sodium tantalum molybdenum oxide NaTaMoO<sub>6</sub> (space group Ima2), ion: Na, by: vacancy by the learned potential PET-MAD (on structures that it relaxed and DFT didn't) -> migration barrier for Na by vacancies, by a learned potential 0.18 eV, migration barrier for Na by vacancies in all three directions, by a learned potential 0.23 eV
sodium aluminum fluoride NaAlF<sub>4</sub> (space group Cmcm), ion: Na, by: vacancy by the learned potential PET-MAD (on structures that it relaxed and DFT didn't) -> migration barrier for Na by vacancies, by a learned potential 0.60 eV
NaCuO2 (space group C2/m), ion: Na, by: vacancy by the learned potential PET-MAD (on structures that it relaxed and DFT didn't) -> migration barrier for Na by vacancies, by a learned potential 0.06 eV, migration barrier for Na by vacancies in all three directions, by a learned potential 2.35 eV